First-principles data

Calculations on an aluminum-for-tin substitution (next to 1 C) in Sn2CGe in Cm (1 out of 18) with revPBE+D3(BJ) yield a density of states within about 0.4 eV of the Fermi level of 0.111 states/eV per atom. Calculations on a 2D sheet of Ni2Cl3Br in C2/m (1 ML) with rev-vdW-DF2 yield a mean distance to the nearest neighbour of 2.408 Å, a height between the outermost atoms of 3.027 Å and a lattice constant a of 6.979 Å.